Calculated properties

compound  space group  case  functional  result
GeSi$_{2}$N$_{4}$  P2$_{1}$/m, no. 11  -1.2% biaxial strain in the (001) plane  PET-MAD-S 1.6 (machine-learned potential)  average volume per atom 10.8 Å^3/atom
Ag6Cu6Sn3Sb  Pmm2  -  GGA-PBEsol  heat of formation 0.04 eV atom⁻¹
WPt  P4/mmm, no. 123  -  revPBE+SOC  DOS within ~0.2 eV of E$_{F}$ 0.710 states/eV per atom; ⟨v$_{F}$⟩ 4.390 10⁵ m/s
Na$_{2}$OsBr$_{6}$  Fm$\bar{3}$m, no. 225  -  WC  theoretical band gap 0.00 eV